{"formula": "Si: the Si(001) surface with 1 Sb, 1 Si and 3 H added, structure b7fb82", "xc": "PBEsol", "E − E_start [eV]": -0.27}
{"formula": "F4 La1 O2 Ta1", "sg": "I4/m", "xc": "G0W0 from r²SCAN", "calculated difference between the direct and fundamental G0W0 band gaps without excitonic effects [eV]": 0.32}